BaMgS2 (space group Cmcm) | HSE06 | electronic permittivity 4.35 | refractive index 2.09 | birefringence 0.030 | reflectance below the gap 0.124 | electronic polarisability 13.1 Å³ per formula unit
CoCrO3 (space group R-3) | HSE06 | electronic permittivity 6.20 | refractive index 2.49 | birefringence 0.051 | reflectance below the gap 0.182 | electronic polarisability 6.90 Å³ per formula unit